Simulation summary

With r2SCAN, we obtain for the (01-12) surface of GaF3 in R-3c a surface formation energy of 0.85 J/m².
Calculations on Li6Mg6GaAlP8 in I-4m2 with r2SCANh yield a calculated band gap of 1.99 eV.
With r2SCAN+rVV10, we obtain for Cd2AsSe4F in P1 a volume per atom of 26.2 A^3/atom.
Calculations on ScCoGe in Pnma with r2SCAN yield a site magnetic moment (max.) of 0.98 Bohr magnetons, a saturation magnetic polarisation Js of 0.00 T, a magnitude of the spin polarisation P at the Fermi energy of 0.00 % and an energy change from FM to the most stable non-FM ordering of -37.7 meV per magnetic atom.
With PBEsol+DMFT at 600 K with a fixed double counting, we obtain for TiNb4Te2S6 in Cmce a proportion of states on the magnetic ions at the poorer edge of the DMFT band gap, defined as 0 if the gap is absent or set by a broad band of 0.00 %.
With PBEsol, we obtain for NiPd5Tl2H2 in P4/mmm a bulk modulus of 168 GPa.
With r2SCAN, we obtain for V3In2Sn5 in Pmc2_1 a magnetization M of 0.00 μB/atom.
Calculations on the (12-32) surface of Cu6WO6F6 in R-3 with r2SCAN yield an ionization potential (IP) of 6.56 eV.